Simulation summary

bare Rh(111) surface, N atom (in C6H14NSi; bonded to 2 C and Si) of reacted SiH3(NiPr2) (split into C6H14NSi (on Rh) and 3 × H (on Rh)), adsorption density 1.01 nm⁻² / r2SCAN ΔSCF on r2SCAN+rVV10 geometries (remark: its lab check passed, but had no case like this; other products may be lower) / binding energy Eb of the nitrogen 1s level with respect to the Fermi energy after calibration to one experimental line 397.83 eV
Sn(NMe2)4 adsorbed on hydroxylated hexagonal La2O3(0001), with 10.0 OH per nm², molecular adsorption, coverage 0.83 nm⁻² / RPBE-D3//r2SCAN+rVV10 (remark: not checked against measurements; one of several forms of this termination; the surface is metastable, as it has a lower form; a bond of the surface opens) / energy of adsorption, negative when adsorption is favorable -1.12 eV
gaseous TeF5⁻, singlet, anion of: tellurium pentafluoride / ωB97X-D3(BJ) / Hirshfeld partial charge on tellurium 0.59 e / least positive Hirshfeld partial charge among the fluorine atoms -0.34 e / maximum Hirshfeld atomic charge q_max(F) -0.24 e
aqueous-phase HF attack that cleaves the Y–O bond of the Y-silicate model cluster Y(OH)2(H2O)-OSi(OH)3, with 3 extra explicit water molecules and 1 M etchant, route where the new group first attaches to the metal / ωB97M-V/SMD//B3LYP-D4 (remark: this method missed its lab check; includes the metal's uptake of water; the metal may hold too few waters; forms with a further bridge, which can be much lower, were left out) / ΔGRC relative to isolated reactants (T = 25 °C) -77.8 kJ/mol / Gibbs free energy of the first transition state (Y-F bond formation) relative to the separated reactants at 25 °C -51.3 kJ/mol / G_rel of the 1st intermediate (intact bond, new metal-bound group other than H2O, T = 25 °C, referenced to separated reactants) -98.3 kJ/mol / free energy of the second transition state (2 hydrogen transfers) with respect to the isolated reactants at 25 °C -66.6 kJ/mol / ΔG(separated reactants → Int2) at 25 °C, with the bond still intact and a new ligand other than water on the metal -69.6 kJ/mol / TS3 free energy vs. free reactants (Y-O bond rupture, 25 °C) -52.2 kJ/mol
gaseous Se(vinyl), name: vinylselenium / B2GP-PLYP-D3(BJ)//ωB97X-D3(BJ) (remark: not checked against measurements) / vertical ionisation energy (VIE) 8.64 eV / EA_v 1.97 eV / adiabatic electron affinity 2.04 eV / vertical detachment energy (VDE) of the anion 2.06 eV
cleavage of the Si–Si bond in the Si cluster model Si(SiH3)(OH)F-SiH3 by aqueous HF2⁻, 1 M etchant, 3 more waters treated explicitly, associative channel / ωB97M-V/C-PCM//B3LYP-D4 (remark: this method missed its lab check) / ΔGRC relative to isolated reactants (T = 25 °C) 22.5 kJ/mol / ΔG at 25 °C from the separated reactants to the first transition state (Si–F bond formation with hydrogen transfer) 25.6 kJ/mol / free energy of intermediate 1 (adduct) at 25 °C with respect to the separated reactants 8.7 kJ/mol / free energy of the second transition state (Si–Si bond breaking) with respect to the isolated reactants at 25 °C 51.0 kJ/mol / G(INT2) − G(separated reactants) at 25 °C (bond broken, new group on the center) 40.0 kJ/mol / Gibbs energy ΔG of transition state 3 (involving 2 hydrogen transfers) at 25 °C referenced to the reactants at infinite separation 44.7 kJ/mol
Ta_Al in an amorphous-Al2O3 stack between TaN(001) electrodes carrying 4.8×10¹⁴ additional O per cm², 2.4 Å off the electrode's outermost plane at interface 1, site: 4 O, 8.0×10¹³ per cm² / LAK (remark: one site in one model; includes a wider rearrangement of the stack; only its sign was checked against measurements) / electron barrier shift (positive for an increase in effective work function) 0.04 eV
amorphous HfO2 with 6.7 OH/nm², reaction O-[C3H9Si]* + HfCp2Me2 → O-Hf(C5H5)2Me* + [C3H9Si]Me (HfCp2Me2 = bis(cyclopentadienyl)dimethylhafnium) at a full inhibitor layer of (dimethylamino)trimethylsilane (bound by SiMe3(NMe2) + H* → SiC3H9* + C2H7N; 2.5 per nm²), less one molecule per cell,, in-plane cell area 1.19 nm², pressure of the gas 10 Pa / transition-state theory on r2SCAN+rVV10 (remark: not checked against measurements; a higher saddle may lie on the way; an unconfirmed saddle; one patch of a glass that a learned potential made; with estimated vibrations) / log10 of the pre-exponential factor for the reaction from the adsorbed state in s⁻¹ at 250 °C 11.2 / log10[k(250 °C)/s⁻¹] for the adsorbed precursor state reacting -20.2